DFT results

ordered Zr0.5Ti0.5I2 (space group #8), 2D slab, 3 ML | LDA (remark: doubtful: the gap is so narrow that the bands may be crossed or inverted) | computed band gap: 0.1 eV
MgPd6Zn5 (space group #65), (010)-oriented surface, 12.3 Å thick film | PBEsol | computed band gap: 0.0 eV